Calculated properties

compound & space group & functional & hole effective mass at 5 degrees from the direction perpendicular to the ab plane [m₀] & hole mass 5° off the a-axis [m₀] & hole effective mass along the b axis [m₀] \\
\hline
FeV$_2$O$_4$ & C2/c, no. 15 & r2SCAN+U & 3.7 & 4.3 & 8.2 \\